Calculated properties

* BaTa2O6 (barium metatantalate) [Cmcm]: DFT-r2SCAN density 8.03 g cm⁻³, energy relative to the most stable decomposition products -45 meV/atom, atomization energy per atom 7.17 eV atom⁻¹ [observed: BaTa2O6 (hexagonal, P6/mmm): density 7.65 g/cm³ (experimental density)]
* Ir9O [Pmmn]: DFT-r2SCAN net spin moment 0.0 Bohr magnetons per atom
* BaPtSb [P63/mmc]: DFT-r2SCAN formation energy per atom -1.1 eV atom⁻¹
* Sr2Eu2Te3 [R-3m]: r²SCAN+rVV10 (remark: the magnetic order is undecided) net spin moment 0.0 Bohr magnetons per atom
* Nb6AgTe [Cmcm]: DFT-r2SCAN net spin moment 0.0 Bohr magnetons per atom
* In3SbTe2 (indium antimony telluride) [P3m1]: r²SCAN+rVV10 volume 36 Å³ per atom
* Ti3C2Sb [P63/mmc], (0001) surface: DFT-r2SCAN work function Φ 5.2 eV
* BaPb8V6O24 [P-3m1]: DFT-r2SCAN density 7.23 g cm⁻³, energy relative to the most stable decomposition products 18 meV/atom, atomization energy per atom 5.26 eV atom⁻¹
* YScCu2 [Fm-3m]: DFT-r2SCAN spin polarization P of the electric current (P < 0 for minority spin) 0.00 %, smallest principal value of the plasma frequency tensor 4.93 eV, highest Drude plasma frequency along any direction 4.93 eV, resistivity × mean free path (ρλ) 11.4 10⁻¹⁶ Ω m², ρ × λ (best axis) 11.4 10⁻¹⁶ Ω m², ρ0λ along the worst transport axis 11.4 10⁻¹⁶ Ω m²
* KAlSiTeSe3 [P1]: derived from HSE06, and from the study of doping limits (r²SCAN+rVV10, against HSE06's band edges) doping-limit window width 1.14 eV
* Os3IrSi4 [R3]: DFT-r2SCAN B0 170 GPa
* CsPt2GaSe6 [P2/m]: r²SCAN+rVV10 modulus of elasticity in shear 9 GPa, Young's modulus E 25 GPa